Simulation summary

Ag2K2TeSe4 (C2/m, no. 12) by r2SCAN+rVV10 -> reflectance (450 nm) 46 %, reflectance (550 nm) 45 %, reflectance (633 nm) 42 %, reflectance (650 nm) 41 %